First-principles data

1. Sr2RuSe4 [I4/mmm]: DFT (r2SCAN) enthalpy of formation -1.17 eV atom⁻¹